Computed values

At the PET-OMat-S (machine-learned potential) level, a Zn-on-Pd substitution (Zn_Pd) in cubic Pd₂P (Fm3̄m) (1 in 16) shows a substitution energy of 0.67 eV. At the LDA level, a Ge-on-P substitution (Ge_P) (site 4 of 4) in monoclinic In₂GaBP₄ (Pm) (1 in 16) shows a substitution energy of 0.32 eV. According to PET-OMAD-S (machine-learned potential), a Se-on-As substitution (Se_As) (site 1 of 2) in trigonal Al₃PAsSb (P3m1) (1 in 8) has a substitution energy of -0.30 eV. According to N12, a P-on-As substitution (P_As) in orthorhombic Sc₂CoAs (Amm2) (1 in 6) has a substitution energy of -0.60 eV. According to PBEsol, a Si-on-C substitution (Si_C) (site 1 of 3) in rhombohedral Ti₄MoC₅ (R3̄m) (1 in 20) has a substitution energy of 3.31 eV. According to r2SCAN, Ru substituting for Ge in L12 Ni3Ge (Pm-3m) (1 in 8) has a substitution energy of 2.05 eV. According to r2SCAN, a Co-on-Zn substitution (Co_Zn) (6-fold site) in tetragonal zinc orthotitanate (1 in 8) has a substitution energy of 0.80 eV. According to LDA, Te substituting for P in AgIn3P2Se2 (P-4m2) (1 in 8) has a substitution energy of 0.59 eV. According to r2SCAN+D3(BJ)-ATM, an In-on-Al substitution (In_Al) (site 3 of 4) in monoclinic ordered Ga₀.₂Al₀.₈P₀.₄As₀.₆ (Cm) (1 in 12) has a substitution energy of 0.64 eV. According to SCAN+rVV10, Pb substituting for Li (site 1 of 2) in Li2ZnSnSe4 (Pc) (1 in 8) (remark: doubtful: it includes the strain energy of another functional's geometry) has a substitution energy of 2.89 eV. According to HSE06, Fe substituting for Rh in LiRhGa2 (Fm-3m) (1 in 8) has a substitution energy of 2.15 eV. At the r2SCAN+D3(BJ) level, Te substituting for Cl in Sb4O5Cl2 (P21/c) (1 in 8) (remark: doubtful: it includes the strain energy of another functional's geometry) shows a substitution energy of 2.95 eV. At the HSE06 level, an Al-on-Fe substitution (Al_Fe) (8-fold site) in hexagonal Fe₅Ge₃ (P6₃/mcm) (1 in 20) shows a substitution energy of 0.42 eV. At the r2SCAN+rVV10 level, a Cu-on-Ni substitution (Cu_Ni) in cubic InNiSn (F4̄3m) (1 in 8) shows a substitution energy of 0.55 eV. According to PBEsol, a K-on-Na substitution (K_Na) (next to 3 As, 1 Li and 2 Na) in monoclinic ordered CsNa₁.₅Li₀.₅As (Pm) (1 in 12) has a substitution energy of 0.25 eV. At the BLYP+D3(BJ) level, a Zn-on-Ga substitution (Zn_Ga) (next to 4 Sb) in triclinic Ga₇P₂As₂Sb₃ (P1) (1 in 14) (remark: doubtful: it includes the strain energy of another functional's geometry) shows a substitution energy of 0.49 eV.